Simulation summary

| compound | space group | case | theory | remark | calculated VBM–CBM gap [eV] |
|---|---|---|---|---|---|
| rubidium lithium mercury fluoride RbLiHgF6 | P312 | (11-20) facet, 8.1 Å thick film | PBEsol | doubtful: the gap is so narrow that the bands may be crossed or inverted | 0.12 |
| strontium oxide SrO2 | Immm | (100) facet, 18.9 Å thick film | HISS | - | 4.12 |
| palladium bismuth arsenide Pd4BiAs3 | Imm2 | (100) facet, 9.7 Å thick film | BEEF-vdW | - | 0.00 |
| MoAl | - | (100) film, about 8 Å thick, with Pt for the outermost Al | HSE06 | - | 0.00 |